{"formula": "Co7Rh4Ru3", "sg": "P3m1", "case": "Mn on the Co site (Mn_Co) (site 1 of 7), 14.3% Mn doping", "xc": "DFT-HSE06", "density of states within about 0.4 eV of the Fermi level [states/eV per atom]": 0.531, "spin polarisation near the Fermi level [%]": 2.15, "net spin moment of the cell [μB]": 19.21, "largest spin moment on one atom [μB]": 3.636}
{"formula": "NiRu4Hf5", "sg": "P4/mmm", "case": "(110) face, film 4.5 angstroms in thickness", "xc": "DFT-r2SCAN", "surface energy [J/m2]": 2.1}
{"formula": "Nb3Mo9Al4", "sg": "P-4m2", "case": "neutral Mo-on-Al antisite (next to 10 Mo and 2 Nb), 32-atom cell", "xc": "DFT-PBEsol", "density of states within about 0.4 eV of the Fermi level [states/eV per atom]": 0.537}
{"formula": "Pb3Mg2S3Se2", "sg": "R3m", "case": "(11-20) face, film 4.0 angstroms in thickness", "xc": "DFT-r2SCAN", "calculated smallest direct gap [eV]": 2.771}
{"formula": "Sn2ZrSe6", "sg": "R-3", "case": "sheet, 2 monolayers", "xc": "HSE06+D3", "mean distance to the nearest neighbour [Å]": 2.700, "height between the outermost atoms [Å]": 9.575, "mean spacing of the layers [Å]": 6.439}
{"formula": "NbHfBa2O6", "sg": "I4/mmm", "case": "P on the O site (P_O), 1 of 18 replaced", "xc": "DFT-HSE06", "substitution energy [eV]": 5.8}
{"formula": "CsKOs2F12", "sg": "R-3m", "xc": "DFT-r2SCAN", "volume [Å³/atom]": 17}
{"formula": "TaNb2WP4", "sg": "Pmm2", "case": "neutral Nb vacancy (site 1 of 2), 32-atom cell, from the pure elements", "xc": "r2SCAN+SOC", "remark": "doubtful: it includes the strain energy of another functional's geometry", "formation energy [eV]": 4.0}
{"formula": "L12 Cu3Pd", "sg": "Pm-3m", "case": "Mo on the Pd site (Mo_Pd), 1 of 8 replaced", "xc": "PET-MAD-S 1.6 (machine-learned potential)", "substitution energy [eV]": 1.9}
{"formula": "AgCl", "sg": "R3m", "case": "(11-20) surface, 6.3 Å film", "xc": "DFT-r2SCAN", "remark": "doubtful: the cells may differ in a second way, such as a distortion that only some of them made, so their differences needn't come from the stated change", "surface energy [J/m2]": 0.1}
{"formula": "LaSrPSe", "sg": "R3m", "case": "neutral La on the Sr site (La_Sr), 28-atom supercell, referenced to the pure elements", "xc": "PBEsol+D3(BJ)", "remark": "doubtful: it includes the strain energy of another functional's geometry", "formation energy [eV]": -0.3}
{"formula": "Fe2CoPtB2", "sg": "Fmm2", "case": "neutral B vacancy, 36-atom cell", "xc": "DFT-HSE06", "density of states within about 0.4 eV of the Fermi level [states/eV per atom]": 0.265, "spin polarisation near the Fermi level [%]": -34.63, "net spin moment of the cell [μB]": 43.76, "largest spin moment on one atom [μB]": 3.068}
{"formula": "Fe3MgO4", "sg": "Pm-3m", "xc": "LAK", "remark": "doubtful: it includes the strain energy of another functional's geometry", "formation energy [eV/atom]": -1.7}
{"formula": "Sn3Cd5S8", "sg": "Pmm2", "xc": "PET-OMat-S (machine-learned potential)", "bulk modulus [GPa]": 60}
{"formula": "Zr2YN3", "sg": "P-3m1", "case": "(11-20) face, film 9.8 angstroms in thickness", "xc": "DFT-r2SCAN", "work function [eV]": 2.8}
{"formula": "KClF6", "sg": "R-3", "case": "(11-20) surface, 3.7 Å film", "xc": "DFT-PBEsol", "electron affinity [eV]": 5.3}
{"formula": "Rb2SrSn2Se4", "sg": "C2/m", "case": "(010) surface, 6.3 Å film", "xc": "r2SCAN+D3(BJ)-ATM", "remark": "doubtful: it includes the strain energy of another functional's geometry", "surface energy [J/m2]": 0.5}
{"formula": "Mo2WTa3N4", "sg": "P4mm", "xc": "DFT-r2SCAN", "density of states within about 0.4 eV of the Fermi level [states/eV per atom]": 0.303}
{"formula": "PdCu4", "sg": "C2/m", "case": "Ni substituting for Pd, 1 in 6", "xc": "DFT-PBEsol", "density of states within about 0.4 eV of the Fermi level [states/eV per atom]": 0.356}
{"formula": "Sr2MgAu3Al4", "sg": "C222", "xc": "WC", "density of states within about 0.4 eV of the Fermi level [states/eV per atom]": 0.491}
{"formula": "RbKMgH4", "sg": "I4mm", "case": "(100) surface, 10.1 Å film", "xc": "sX-LDA", "electron affinity [eV]": 1.1}
{"formula": "wurtzite CdSe", "case": "Ga on the Cd site (Ga_Cd), 1 of 18 replaced", "expt.": "undoped CdSe (P63mc): band gap = 1.8 eV (295 K)", "xc": "DFT-HSE06", "calculated widest gap near the Fermi level [eV]": 1.351, "calculated gap between filled and empty levels [eV]": 0.000}
{"formula": "Nb3W3Mo2", "sg": "Immm", "xc": "PET-OMat-S (machine-learned potential)", "volume [Å³/atom]": 17}
{"formula": "Fe5Ta4Sc", "sg": "P4/mmm", "case": "(110) face, film 6.4 angstroms in thickness", "xc": "DFT-r2SCAN", "net magnetic moment [μB/atom]": 0.5}
{"formula": "Zn7Al", "sg": "I4/mmm", "case": "(100) surface, 5.8 Å film", "xc": "r2SCAN+D3(BJ)", "remark": "doubtful", "density of states within about 0.2 eV of the Fermi level [states/eV per atom]": 0.343}
{"formula": "Cu3Ru4O12", "sg": "Im-3", "case": "S on the O site (S_O), 1 of 24 replaced", "xc": "DFT-PBEsol", "substitution energy [eV]": 2.5}
{"formula": "TiWNb2O8", "sg": "Cmmm", "case": "(010) face, film 10.3 angstroms in thickness", "xc": "DFT-r2SCAN", "work function [eV]": 4.0}
{"formula": "Suzuki-type FeLi6Cl8", "case": "Br on the Cl site (Br_Cl) (6-fold site), 12.5% Br doping", "xc": "AM05", "remark": "doubtful: the average over energy may be far from the value at the Fermi level itself, and can even change the other way", "density of states within about 0.4 eV of the Fermi level [states/eV per atom]": 0.280}
{"formula": "InPdSr", "sg": "Pnma", "xc": "DFT-HSE06", "remark": "doubtful: it includes the strain energy of another functional's geometry", "formation energy [eV/atom]": -0.8}
{"formula": "CdKFCl2", "sg": "P21/m", "case": "neutral interstitial H (H_i), 30-atom host supercell", "xc": "TASK", "net spin moment of the cell [μB]": 1, "largest spin moment on one atom [μB]": 0.348}
{"formula": "ZrSi2-type HfGe2", "case": "(110) face, film 11.0 angstroms in thickness", "xc": "DFT-PBEsol", "remark": "doubtful", "density of states within about 0.2 eV of the Fermi level [states/eV per atom]": 0.424}
{"formula": "pyrochlore Sn2La2O7", "case": "Cd on the Sn site (Cd_Sn), 1 of 8 replaced", "expt.": "undoped Sn2La2O7 (cubic, Fd-3m): optical gap = 3.93 eV (hydrothermal powder, 13 nm crystallites, from absorption edge, UV-vis diffuse reflectance)", "xc": "DFT-HSE06", "calculated widest gap near the Fermi level [eV]": 2.937, "calculated gap between filled and empty levels [eV]": 0.942, "net spin moment of the cell [μB]": 2, "largest spin moment on one atom [μB]": 0.273}